{"formula": "hexagonal 4H-AgTaO3", "case": "stress-free, space group P-62c", "xc": "r2SCAN+rVV10", "remark": "not checked against measurements; the 4H hexagonal cell's phonons weren't tested", "mean bond length of Ag [Å]": 2.257, "effective coordination number of Ag": 3.3, "mean bond length of Ta [Å]": 1.988, "effective coordination number of Ta": 5.9}